Computed values

Crystal & Case & Functional & Remark & Result \\
\hline
perovskite-phase BaTiO$_{3}$ with 1 tungsten substituted for titanium and 1 barium vacancy for every 8 formula units & lowest-energy configuration found, zero stress, SG R3m, pseudocubic a ≤ b ≤ c, single-domain, 0 K, strain held fixed & GGA-PBEsol & the same calculation in r2SCAN+rVV10 missed its lab check; the cell is polar, so this may be a frozen ferroelectric's response & mean static permittivity 108; static permittivity along a 108; static permittivity along b 108; static permittivity along c 108 \\
polar orthorhombic (Pca21) ZrO$_{2}$ with Zn on 6.25% of the cation sites and W on 6.25% of the cation sites & fully relaxed, single Zr$_{28}$Zn$_{2}$W$_{2}$O$_{64}$ SQS & r2SCAN+rVV10 & - & mean static permittivity (at fixed strain) 26.7; static permittivity along the long axis a (at fixed strain) 22.1; static permittivity along b (at fixed strain) 28.6; static permittivity along the polar axis c (at fixed strain) 29.3 \\
perovskite (BaTiO$_{3}$)_8 containing 1 substitutional Si at Ti positions & stress-free, space group Cm, pseudocubic axes a ≤ b ≤ c, single domain at 0 K and fixed strain & r2SCAN+rVV10 with PBEsol's Born charges and ε∞ & this method missed its lab check; functionals give different forms of the perovskite cell; functionals disagree over twofold along one direction; functionals disagree on how polar it is; the cell is polar, so this may be a frozen ferroelectric's response & mean static permittivity 38.7; static permittivity along a 65.8; static permittivity along b 25.1; static permittivity along c 25.1 \\
lanthanum and tungsten co-doped tetragonal-phase Hf$_{0.5}$Zr$_{0.5}$O$_{2}$ (P42/nmc), at 6.25% and 3.12% of cation sites, respectively & fully relaxed, single Zr$_{15}$Hf$_{14}$La$_{2}$WO$_{64}$ SQS & HSE & the same calculation in r2SCAN+rVV10 missed its lab check; the tetragonal cell is distorted, and is tetragonal only on average & mean static permittivity (at fixed strain) 40.5; lowest principal static permittivity (at fixed strain) 22.5; middle principal static permittivity (at fixed strain) 48.5; highest principal static permittivity (at fixed strain) 50.4 \\
zinc and tungsten co-doped tetragonal-phase Hf$_{0.5}$Zr$_{0.5}$O$_{2}$ (P42/nmc), at 6.25% and 6.25% of cation sites, respectively & fully relaxed, single Hf$_{14}$Zr$_{14}$Zn$_{2}$W$_{2}$O$_{64}$ SQS & r2SCAN+rVV10 & this method missed its lab check; the tetragonal cell is distorted, and is tetragonal only on average; the cell is held, and may deform if free; linear only in small fields; functionals disagree widely & mean static permittivity (at fixed strain) 60.6; lowest principal static permittivity (at fixed strain) 19.3; middle principal static permittivity (at fixed strain) 62.1; highest principal static permittivity (at fixed strain) 100.5 \\
aluminum and scandium co-doped monoclinic HfO$_{2}$ (P21/c) on 3.12% and 3.12% of cation sites respectively, with 1.56% of O sites vacant for charge compensation & fully relaxed, single Hf$_{30}$AlScO$_{63}$ SQS & HSE & - & mean static permittivity (at fixed strain) 17.0; lowest principal static permittivity (at fixed strain) 14.8; middle principal static permittivity (at fixed strain) 17.7; highest principal static permittivity (at fixed strain) 18.5 \\
tetragonal (P42/nmc) Hf0.5Zr0.5O2 with Eu on 12.5% of the cation sites and compensating vacancies on 3.12% of the O sites & stress-free, one quasi-random Hf14Zr14Eu4O62 cell & GGA-PBEsol & the same calculation in r2SCAN+rVV10 missed its lab check; the tetragonal cell is distorted, and is tetragonal only on average; nearer to cubic than to tetragonal & mean static permittivity (at fixed strain) 32.6; lowest principal static permittivity (at fixed strain) 27.3; middle principal static permittivity (at fixed strain) 33.0; highest principal static permittivity (at fixed strain) 37.5 \\
scandium and phosphorus co-doped tetragonal-phase Hf$_{0.5}$Zr$_{0.5}$O$_{2}$ (P42/nmc), at 9.38% and 9.38% of cation sites, respectively & fully relaxed, single Hf$_{13}$Zr$_{13}$Sc$_{3}$P$_{3}$O$_{64}$ SQS & DFT-LDA & the same calculation in r2SCAN+rVV10 missed its lab check; the tetragonal cell is distorted, and is tetragonal only on average; the cell is held, and may deform if free & mean static permittivity (at fixed strain) 32.7; lowest principal static permittivity (at fixed strain) 22.0; middle principal static permittivity (at fixed strain) 29.3; highest principal static permittivity (at fixed strain) 46.7 \\
Sr$_{4}$Hf$_{3}$O$_{10}$ (Ruddlesden-Popper) & monodomain P21/c phase under (001) epitaxial strain of +2%, referred to ideal Ruddlesden-Popper axes a ≤ b, fixed-strain response at 0 K & r2SCAN+rVV10 with PBEsol's Born charges and ε∞ & not checked against measurements; the Ruddlesden-Popper cell can't hold tilts that may lower it & mean static permittivity 37.4; static permittivity normal to the film 17.9; static permittivity along a 47.2; static permittivity along b 47.2; static permittivity along c 17.9 \\
charge-compensated Ba-doped tetragonal Hf$_{0.5}$Zr$_{0.5}$O$_{2}$ (P42/nmc) with Ba on 6.25% of cation sites and vacancies on 3.12% of O sites & Hf$_{15}$Zr$_{15}$Ba$_{2}$O$_{62}$ SQS supercell, one configuration, matched to the polar phase's (111) plane at 0% biaxial strain, own lowest-energy orientation & r2SCAN+rVV10 & this method missed its lab check; the tetragonal cell is distorted, and is tetragonal only on average & mean static permittivity (at fixed strain) 29.6; static permittivity normal to the film (at fixed strain, with its fourfold axis at about 55° to the film's normal) 28.6; lowest principal static permittivity (at fixed strain) 23.9; middle principal static permittivity (at fixed strain) 29.3; highest principal static permittivity (at fixed strain) 35.6 \\
perovskite GdScO3 & (110) film at -2% biaxial strain, space group Pnma, pseudocubic axes a ≤ b, single domain at 0 K and fixed strain & r2SCAN+rVV10 with PBEsol's Born charges and ε∞ & not checked against measurements & mean static permittivity 24.4; static permittivity normal to the film 21.8; static permittivity along a 23.9; static permittivity along b 23.9; static permittivity along c 25.4 \\
lanthanum- and tungsten-doped TiO$_{2}$ anatase (2 La and 1 W in place of titanium in 8 formula units) & energetically most favorable arrangement found, stress-free cell (P1), referred to ideal anatase axes with a ≤ b, mechanically clamped single-domain response at 0 K & DFT-LDA & the same calculation in r2SCAN+rVV10 missed its lab check; the anatase cell is probably only metastable; the anatase cell is partly reconstructed & mean static permittivity 19.4; static permittivity along a 24.2; static permittivity along b 17.6 \\